Within DFT (PBE), Al₃Ni₂Co₂ [R3̄m] (under biaxial strain of +2.4% in the (0001) plane) is found to have an electronic density of states near the Fermi level (within about 0.2 eV) of 1.043 states/eV per atom, an electron spin polarization in an energy window around EF of -40.11 % and a largest on-site spin moment of 0.931 Bohr magnetons.
Within DFT-LDA, Hg₂PBr [R3m] (under biaxial strain of +1.5% in the (0001) plane) is found to have an electronic density of states near the Fermi level (within about 0.2 eV) of 0.106 states/eV per atom, an E_strained − E_unstrained of 4.277 meV per atom and a mean in-plane normal stress in the tension-positive convention of 1.639 GPa.
Within DFT-LDA, rock-salt HfN [Fm3̄m] is found to have an electronic density of states near the Fermi level (within about 0.2 eV) of 0.311 states/eV per atom and an average band velocity magnitude at EF of 10.74 10⁵ m/s.
AlGa₃Eu [I4mm] was studied in DFT (PBE) (remark: doubtful), where its electronic density of states near the Fermi level (within about 0.2 eV) equals 0.395 states/eV per atom and its electron spin polarization in an energy window around EF equals 44.35 %.
Within WC, a freestanding sheet of FeCl₂ is found to have an electronic density of states near the Fermi level (within about 0.2 eV) of 0.805 states/eV per atom, an electron spin polarization in an energy window around EF of -100 % and a largest on-site spin moment of 3.482 Bohr magnetons.
Within DFT (PBE), rock-salt ZrN is found to have an electronic density of states near the Fermi level (within about 0.2 eV) of 0.328 states/eV per atom and an average band velocity magnitude at EF of 10.31 10⁵ m/s.
TiZrN₂ [R3̄m] (under biaxial strain of +0.8% in the (0001) plane) was studied in DFT (PBE), where its electronic density of states near the Fermi level (within about 0.2 eV) equals 0.389 states/eV per atom.
SnHfS₃Se [Cm] (biaxially strained by +2% in the (001) plane, cell otherwise fixed) was studied in PBE+D3(BJ) (remark: doubtful), where its electronic density of states near the Fermi level (within about 0.2 eV) equals 0.094 states/eV per atom.
Ni₅Fe [P3̄m1] was studied in WC, where its electronic density of states near the Fermi level (within about 0.2 eV) equals 1.377 states/eV per atom, its electron spin polarization in an energy window around EF equals -74.92 % and its largest on-site spin moment equals 2.620 Bohr magnetons.
Within DFT (PBE), Nb3V3Fe2 [R3m] is found to have an electronic density of states near the Fermi level (within about 0.2 eV) of 0.805 states/eV per atom.
Si2CGe [R3m] (+1% uniaxial strain along [0001]) was studied in DFT (PBE), where its electronic density of states near the Fermi level (within about 0.2 eV) equals 0.231 states/eV per atom.
SnSi₃C₂Ge₂ [Cm] (ε_[100] = -1%, uniaxial) was studied in DFT (PBE), where its electronic density of states near the Fermi level (within about 0.2 eV) equals 0.088 states/eV per atom, its E_strained − E_unstrained equals 1.240 meV per atom and its tension-positive uniaxial stress equals -2.229 GPa.
Within DFT (PBE), Mo6GaAs [Pm-3] (-2% biaxial strain in the (001) plane) (remark: doubtful) is found to have an electronic density of states near the Fermi level (within about 0.2 eV) of 0.450 states/eV per atom.
Within optB88-vdW, TiHf₃N₄ [I4/mmm] (biaxially strained by +2.4% in the (001) plane, cell otherwise fixed) is found to have an electronic density of states near the Fermi level (within about 0.2 eV) of 0.381 states/eV per atom.
Within DFT (PBE), Cu₂Au [Fd3̄m] (using the MgCu₂ cell parameters) is found to have an electronic density of states near the Fermi level (within about 0.2 eV) of 0.340 states/eV per atom.
GaAlCu₆ [Pmm2] (using the Cu₆AlSn cell parameters) was studied in optB88-vdW, where its electronic density of states near the Fermi level (within about 0.2 eV) equals 0.332 states/eV per atom.
MoZrN₂ [P6̄m2] (biaxially strained by +1.5% in the (0001) plane, cell otherwise fixed) was studied in DFT (PBEsol), where its electronic density of states near the Fermi level (within about 0.2 eV) equals 0.278 states/eV per atom, its E_strained − E_unstrained equals 9.363 meV per atom and its mean in-plane normal stress in the tension-positive convention equals 9.662 GPa.
Ru2Co3Cu5 [P-6m2] (+1% biaxial strain in the (10-10) plane) was studied in DFT (PBE), where its electronic density of states near the Fermi level (within about 0.2 eV) equals 0.829 states/eV per atom, its electron spin polarization in an energy window around EF equals -14.68 %, its largest on-site spin moment equals 1.451 Bohr magnetons, its E_strained − E_unstrained equals 1.748 meV per atom and its mean in-plane normal stress in the tension-positive convention equals 2.869 GPa.
Within AM05, TiZr2N3 [P-3m1] is found to have an electronic density of states near the Fermi level (within about 0.2 eV) of 0.355 states/eV per atom.
Zn₆WTi [P4/mmm] was studied in rev-vdW-DF2, where its electronic density of states near the Fermi level (within about 0.2 eV) equals 0.351 states/eV per atom.
Al₅Cu₄Au [Cm] was studied in DFT (PBEsol), where its electronic density of states near the Fermi level (within about 0.2 eV) equals 0.222 states/eV per atom.
Nb₄CNS₂ [P3̄m1] (applied [11̄00]–[0001] shear of +2.4%) was studied in DFT (PBE), where its electronic density of states near the Fermi level (within about 0.2 eV) equals 0.549 states/eV per atom, its E_strained − E_unstrained equals 2.342 meV per atom and its τ equals 2.235 GPa.
Ru₅W₂Ta₃ [P4/mmm] was studied in WC, where its electronic density of states near the Fermi level (within about 0.2 eV) equals 1.023 states/eV per atom.
hcp Fe was studied in DFT-LDA (remark: doubtful), where its electronic density of states near the Fermi level (within about 0.2 eV) equals 1.135 states/eV per atom and its average band velocity magnitude at EF equals 3.881 10⁵ m/s.
Within LAK, TiScLa₂O₆ [P4/mmm] (remark: doubtful) is found to have an electronic density of states near the Fermi level (within about 0.2 eV) of 0.332 states/eV per atom, an electron spin polarization in an energy window around EF of 61.62 % and a largest on-site spin moment of 0.565 Bohr magnetons.
rock-salt SnP [Fm-3m] (+1.5% uniaxial strain along [001]) was studied in DFT (PBEsol), where its electronic density of states near the Fermi level (within about 0.2 eV) equals 0.312 states/eV per atom, its average band velocity magnitude at EF equals 14.16 10⁵ m/s, its E_strained − E_unstrained equals 2.082 meV per atom and its tension-positive uniaxial stress equals 2.169 GPa.
NbW2CN2 [P-6m2] (-0.8% biaxial strain in the (0001) plane) was studied in DFT (PBE), where its electronic density of states near the Fermi level (within about 0.2 eV) equals 0.292 states/eV per atom.
Ta2WSi6 [C222] was studied in DFT (PBE), where its electronic density of states near the Fermi level (within about 0.2 eV) equals 0.281 states/eV per atom.
Within MS2, Pd₃PtSiGe₃ [Pm] (under biaxial strain of -2% in the (001) plane) is found to have an electronic density of states near the Fermi level (within about 0.2 eV) of 0.272 states/eV per atom.
Pt3Ni2Ge2Si3 [Cmmm] (at 8 GPa) was studied in DFT-LDA, where its electronic density of states near the Fermi level (within about 0.2 eV) equals 0.415 states/eV per atom.
Al₂CoIr [P4/mmm] (using the IrRhAl₂ cell parameters) was studied in vdW-DF, where its electronic density of states near the Fermi level (within about 0.2 eV) equals 0.334 states/eV per atom, its average band velocity magnitude at EF equals 4.100 10⁵ m/s, its electron spin polarization in an energy window around EF equals 35.89 % and its largest on-site spin moment equals 0.359 Bohr magnetons.
Within WC, TaN [P63/mmc] is found to have an electronic density of states near the Fermi level (within about 0.2 eV) of 0.171 states/eV per atom and an average band velocity magnitude at EF of 4.315 10⁵ m/s.